Within B3LYP, mercury(II) selenide (HgSe) (R3m) (remark: doubtful: the k-mesh, or the interpolation on it, may be too coarse) is found to have a computed smallest direct gap of 0.367 eV. Measurements on HgSe (F-43m) find a band gap of 0.0 eV (zero-gap material). Within DFT-PBEsol, VTiTaGe$_3$ (Imm2) (under an applied pressure of 10 GPa) is found to have a volume of 15.6 Å³/atom. C$_{10}$H$_6$Cl$_2$N$_2$S$_2$ (P$\bar{1}$) (under an applied pressure of 4 GPa) was studied in r2SCAN+D3(BJ)-ATM, where its hole mass (harmonic mean over directions) equals 3.280 m_e. CuNbN$_2$ (R$\bar{3}$m) was studied in PET-OMAD-S (machine-learned potential), where its formation energy equals -0.53 eV/atom.